crystal & space group & theory & result \\
\hline
NiRe2O8 & C2/m & r²SCAN+U+rVV10 & electrons per atom (filled shells, Ni 3d) 8.1; band centre from the valence band top (filled shells, Ni 3d) -2.09 eV; electrons per atom (filled shells, Re 5d) 3.9; band centre from the valence band top (filled shells, Re 5d) -4.66 eV; electrons per atom (filled shells, O 2p) 4.7; band centre from the valence band top (filled shells, O 2p) -2.52 eV \\
PtNi$_3$Cr & C2/m, no. 12 & r²SCAN & electrons per atom (filled shells, Cr 3d) 5.0; band centre from the Fermi level (filled shells, Cr 3d) -2.19 eV; electrons per atom (filled shells, Ni 3d) 8.8; band centre from the Fermi level (filled shells, Ni 3d) -2.14 eV; electrons per atom (filled shells, Pt 5d) 9.0; band centre from the Fermi level (filled shells, Pt 5d) -4.08 eV \\
AuPt$_2$Sr$_8$ & C2/m, no. 12 & r²SCAN & electrons per atom (filled shells, Pt 5d) 9.6; band centre from the Fermi level (filled shells, Pt 5d) -2.93 eV; electrons per atom (filled shells, Au 5d) 9.9; band centre from the Fermi level (filled shells, Au 5d) -5.06 eV \\
C28H24N2O4S2 & P-1 & r²SCAN+rVV10 & electrons per atom (filled shells, N 2p) 3.9; band centre from the valence band top (filled shells, N 2p) -5.77 eV; electrons per atom (filled shells, S 3p) 1.5; band centre from the valence band top (filled shells, S 3p) -7.82 eV \\
YInB$_2$O$_6$ & R$\bar{3}$, no. 148 & r²SCAN & electrons per atom (filled shells, Y 4d) 1.0; band centre from the valence band top (filled shells, Y 4d) -3.10 eV; electrons per atom (filled shells, In 5s) 0.5; band centre from the valence band top (filled shells, In 5s) -5.46 eV; electrons per atom (filled shells, In 5p) 0.7; band centre from the valence band top (filled shells, In 5p) -3.90 eV \\
ReAg$_2$KBr$_8$ & P$\bar{1}$, no. 2 & r²SCAN+rVV10 & electrons per atom (filled shells, Br 4p) 5.4; band centre from the valence band top (filled shells, Br 4p) -2.52 eV \\
GaBaSi & P$\bar{6}$m2, no. 187 & r²SCAN & electrons per atom (filled shells, Si 3p) 3.3; band centre from the Fermi level (filled shells, Si 3p) -2.87 eV \\
TlMgLi & P6$_3$/mmc, no. 194 & r²SCAN & electrons per atom (filled shells, Tl 6s) 1.7; band centre from the Fermi level (filled shells, Tl 6s) -6.77 eV; electrons per atom (filled shells, Tl 6p) 3.1; band centre from the Fermi level (filled shells, Tl 6p) -2.04 eV \\
Ba3Pt4Zn4 & I-43m & r²SCAN & electrons per atom (filled shells, Ba 5p) 6.0; band centre from the Fermi level (filled shells, Ba 5p) -13.64 eV; electrons per atom (filled shells, Pt 5d) 9.5; band centre from the Fermi level (filled shells, Pt 5d) -2.59 eV; electrons per atom (filled shells, Zn 3d) 10; band centre from the Fermi level (filled shells, Zn 3d) -7.17 eV \\
PaScNa$_2$Se$_4$ & P2/m, no. 10 & r²SCAN & electrons per atom (filled shells, Sc 3d) 1.7; electrons per atom (filled shells, Pa 6d) 2.6; electrons per atom (filled shells, Pa 5f) 1.8; band centre from the Fermi level (filled shells, Pa 5f) -1.21 eV; electrons per atom (filled shells, Se 4p) 4.7; band centre from the Fermi level (filled shells, Se 4p) -3.85 eV \\
Fe$_4$Hf$_2$ScSi$_4$ & C2/m, no. 12 & r²SCAN & electrons per atom (filled shells, Sc 3d) 1.9; band centre from the Fermi level (filled shells, Sc 3d) -2.25 eV; electrons per atom (filled shells, Hf 5d) 3.2; band centre from the Fermi level (filled shells, Hf 5d) -2.92 eV; electrons per atom (filled shells, Fe 3d) 6.9; band centre from the Fermi level (filled shells, Fe 3d) -2.49 eV \\
SnV$_4$C$_2$As & P$\bar{6}$m2, no. 187 & r²SCAN & electrons per atom (filled shells, C 2p) 3.3; band centre from the Fermi level (filled shells, C 2p) -4.53 eV; electrons per atom (filled shells, As 4s) 1.6; band centre from the Fermi level (filled shells, As 4s) -12.04 eV; electrons per atom (filled shells, As 4p) 3.6; band centre from the Fermi level (filled shells, As 4p) -4.30 eV \\